formula	space group	system	method	result
MgCdSb2	P21/c	-	r²SCAN+rVV10	density 5.53 g/cm³; energy above competing phases 30 meV/atom; cohesive energy 2.39 eV/atom
Mn3FeAs4	P-3m1	-	DFT-r2SCAN	magnetic moment 1.7 μB per atom
CaCoB4	Cmmm	-	DFT (LDA)	bulk modulus 206 GPa
Al2TiO5	Cm	-	DFT-HSE06	computed band gap 4.7 eV
Au3InO6	C2/m	-	DFT-r2SCAN	lattice thermal conductivity in its best direction at 300 K by the Boltzmann equation in r2SCAN 3.31 W/(m K)
Sr2OCl2	Ibam	-	evGW0	computed band gap 6.1 eV
CaSi3F	P-3m1	temperature: 300	Boltzmann equation in r²SCAN	mean lattice thermal conductivity at 300 K by the Boltzmann equation in r2SCAN 13.94 W/(m K); lattice thermal conductivity in r2SCAN at 300 K in the worst direction 8.42 W/(m K); ratio of the lattice thermal conductivity in r2SCAN at 300 K in the best direction to that in the worst 2; mean width of the phonons, as a share of their frequency, in r2SCAN at 300 K 0.9 %; share of the lattice thermal conductivity that is tunnelling between modes at 300 K by the Boltzmann equation in r2SCAN 1.43 %
B2 nickel monoaluminide	Pm-3m	-	DFT-PBEsol	resistivity at 300 K of a square wire 8 nm wide 15.2 μΩ cm
(301)-oriented calcium tungstate surface	I4_1/amd	-	DFT-r2SCAN	surface energy 0.5 J/m²
LuWB4	Pbam	-	Meep, on r²SCAN with the gap of HSE06	wire grid's extinction ratio at 248 nm 40.5 dB; wire grid's transmittance at 248 nm 42 %
TmFe6Al6	Immm	-	DFT-r2SCAN	shear modulus 89 GPa; Young's modulus 214 GPa
Ti2Ag5C	P-3m1	-	DFT-r2SCAN	magnetic moment 0.0 μB per atom